Crystal, Functional, Remark, "Segregation energy, E_seg, with respect to the most stable bulk site in Mo (negative for attraction) [eV]"
hydrogen diffusion along the Σ=13 (431)[-111] symmetric tilt boundary of body-centred cubic Mo, RPBE, the same calculation in r2SCAN missed its lab check, -0.73